First-principles data

compound & space group & theory & result \\
\hline
Re$_2$PCl$_{13}$ & P2$_1$/m, no. 11 & r²SCAN+rVV10 & electron m* (∥ b) 13 mₑ; m$_e$* (12° from a*) 16 mₑ; electron effective mass in a direction tilted 12 degrees from the c axis 32 mₑ \\
Lu$_2$Br$_3$ & C2/m, no. 12 & r²SCAN+rVV10 & electron m* (∥ b) 0.85 mₑ; electron effective mass in a direction tilted 6 degrees from the c axis 1.7 mₑ; m$_e$* (6° from a*) 3.3 mₑ \\
Cr2VS4 & Cm & r²SCAN & electron m* at 21° relative to [101] 0.91 mₑ; electron m* (∥ b) 1.6 mₑ; electron m* at 21° relative to [10−1] 2.0 mₑ \\
CaLaFeTaO$_6$ & Pc, no. 7 & r²SCAN+U & m$_e$* (20° from a*) 4.3 mₑ; electron m* (∥ b) 6.4 mₑ; [10−1]-direction electron mass 27 mₑ \\
Ca$_6$Se$_5$ & C2/m, no. 12 & r²SCAN+rVV10 & electron m* at 13° relative to [10−1] 0.57 mₑ; electron m* at 13° relative to [101] 0.59 mₑ; electron m* (∥ b) 0.66 mₑ \\
ScOF & Pnma, no. 62 & r²SCAN & electron m* (∥ b) 2.7 mₑ; electron effective mass along c 2.8 mₑ; electron effective mass along the a axis 2.9 mₑ \\
AuGaI$_2$Br$_2$ & P1, no. 1 & r²SCAN+rVV10 & electron effective mass m* along a direction tilted 3° from the reciprocal axis b* 0.51 mₑ; effective mass of electrons at an angle of 3° to the crystallographic a axis 0.69 mₑ; electron m* at 21° relative to [10−1] 1.1 mₑ \\
RbSrAlF6 & Imma & r²SCAN & electron effective mass along the a axis 0.52 mₑ; electron m* (∥ b) 0.56 mₑ; electron effective mass along c 0.56 mₑ \\
CsNa$_2$TlF$_6$ & R3, no. 146 & r²SCAN & m$_e$* (∥ ab) 0.89 mₑ; electron effective mass along c 0.93 mₑ \\
Li$_3$SbS$_4$ & Pmn2$_1$, no. 31 & r²SCAN & electron effective mass along the a axis 0.67 mₑ; electron effective mass along c 1.0 mₑ; electron m* (∥ b) 5.8 mₑ \\
Pd(NH$_3$)$_2$(NO$_2$)$_2$ & P-1, no. 2 & r²SCAN+rVV10 & effective mass of electrons at an angle of 10° to the crystallographic a axis 1.1 mₑ; electron effective mass at 6° from c* 2.2 mₑ; electron effective mass m* along a direction tilted 9° from the reciprocal axis b* 4.6 mₑ \\
CdIn$_2$Se$_3$S & P1, no. 1 & r²SCAN+rVV10 & electron m* at 11° relative to [1−10] 0.15 mₑ; electron m* at 10° relative to [111] 0.16 mₑ; electron m* at 12° relative to [11−1] 0.20 mₑ \\